DFT results

When monoclinic Ti5S8 [C2/m] is calculated with r2SCAN, the highest phonon frequency is 418 cm-1, the mean phonon frequency is 242 cm-1, the Debye temperature of the mean phonon frequency is 464 K, the widest phonon gap is 10 cm-1, the zero point energy is 45.0 meV/atom and the isochoric specific heat at 298 K is 0.578 J/(g K).
When triclinic InSe3 [P1] is calculated with r2SCAN+rVV10, the highest phonon frequency is 242 cm-1, the highest longitudinal phonon frequency at gamma is 239 cm-1, the mean phonon frequency is 131 cm-1, the Debye temperature of the mean phonon frequency is 251 K, the widest phonon gap is 20 cm-1 and the zero point energy is 24.3 meV/atom.
When CsC4O3N2H4I [P-1] is calculated with r2SCAN, the highest phonon frequency is 3237 cm-1, the highest longitudinal phonon frequency at gamma is 3235 cm-1, the mean phonon frequency is 901 cm-1, the Debye temperature of the mean phonon frequency is 1728 K, the widest phonon gap is 1211 cm-1 and the zero point energy is 167.5 meV/atom.
We ran r2SCAN+U on VSb(PO4)2 [P21/m] and found that its highest phonon frequency is 1295 cm-1, its highest longitudinal phonon frequency at gamma is 1293 cm-1, its mean phonon frequency is 478 cm-1, its Debye temperature of the mean phonon frequency is 917 K, its widest phonon gap is 175 cm-1 and its zero point energy is 88.9 meV/atom.
When orthorhombic La2MgZnS5 [Cmc21] is calculated with r2SCAN, the highest phonon frequency is 357 cm-1, the highest longitudinal phonon frequency at gamma is 356 cm-1, the mean phonon frequency is 191 cm-1, the Debye temperature of the mean phonon frequency is 366 K, the widest phonon gap is 0 cm-1 and the zero point energy is 35.4 meV/atom.
When monoclinic Ca2RuO4 [P21/c] is calculated with r2SCAN (remark: may be too low, without LO-TO splitting), the highest phonon frequency is 682 cm-1.
We ran r2SCAN on orthorhombic Zn(OH)2 [P212121] and found that its highest phonon frequency is 3444 cm-1, its highest longitudinal phonon frequency at gamma is 3444 cm-1, its mean phonon frequency is 885 cm-1, its Debye temperature of the mean phonon frequency is 1699 K, its widest phonon gap is 2072 cm-1 and its zero point energy is 164.7 meV/atom.
We ran r2SCAN on TaB2 [I41/amd] and found that its highest phonon frequency is 785 cm-1, its mean phonon frequency is 454 cm-1, its Debye temperature of the mean phonon frequency is 871 K, its widest phonon gap is 250 cm-1, its zero point energy is 84.5 meV/atom and its isochoric specific heat at 298 K is 0.244 J/(g K). In experiments on TaB2 (P6/mmm), the Debye temperature is 545 K.